First-principles data

| compound | space group | system | method | remark | result |
|---|---|---|---|---|---|
| Sc2AlN3 | I4/mmm | - | hybrid DFT (HSE06) | - | volume 10.5 Å³/atom |
| Ta2MoAlN2 | P4/nmm | - | PET-MAD-S 1.6 (machine-learned potential) | - | bulk modulus 229 GPa |
| Li3Te | Pm-3m | - | DFT (PBEsol) | - | phonon-limited resistivity at 300 K 14.2 μΩ cm |
| CdHg2MnS4 | Cm | - | optB88-vdW | not the ground state | density of states within about 0.2 eV of the Fermi level 0.034 states/eV per atom; spin polarisation near the Fermi level 87.74 %; largest spin moment on one atom 4.237 μB |
| CaH4O2BrCl | Cm | - | AM05 | without LO-TO splitting | top optical phonon 3352 cm-1 |
| CuV3 | Pm-3n | - | PBEsol+SOC | - | density of states within about 0.2 eV of the Fermi level 1.635 states/eV per atom; largest spin moment on one atom 0.211 μB; largest orbital moment on one atom, in size 0.009 μB |
| AlTi2 | I4/mmm | - | DFT (r2SCAN) | - | volume 16.6 Å³/atom |
| ordered InSe0.75S0.25 | R3m | biaxially strained by +1% in the (0001) plane | DFT (LDA) | - | calculated smallest direct gap 0.196 eV |
| H6OsTh | R-3m | biaxially strained by +3% in the (10-10) plane | DFT (r2SCAN) | without LO-TO splitting | top optical phonon 2096 cm-1 |
| Ag2AlCu2 | I4/mmm | - | DFT (r2SCAN) | - | calculated band gap 0.00 eV |
| Mo3Ti5 | Pmm2 | - | OFR2 | - | volume 16.1 Å³/atom |
| NP2W3 | R32 | - | DFT (PBEsol) | - | density of states within about 0.4 eV of the Fermi level 0.556 states/eV per atom; shear modulus (Hill average) 96.90 GPa; Young's modulus (Hill average) 261.0 GPa; highest zone-centre vibration of the computed cell 438.5 cm⁻¹; energy of mixing from WN and WP in the P-6m2 structure 231.0 meV/atom; Poisson's ratio (Hill average) 0.347 |
| KLaO6Sn2 | C2/m | - | DFT (r2SCAN) | - | mean electron mass 0.47 m_e |
| CrNNb | P4/nmm | shear strain of +1.5% between the [100] and [001] directions | PBEsol+DMFT | - | largest lasting moment of a d shell in the paramagnet 0.129 μB; largest instantaneous moment of a d shell 1.918 μB; mass enhancement of the quasiparticles 1.227 |
| GeHfO4 | P21/c | - | DFT (PBEsol) | without LO-TO splitting | top optical phonon 789 cm-1 |
| YSc3O6 | R-3 | - | DFT (LDA) | - | calculated band gap 4.08 eV |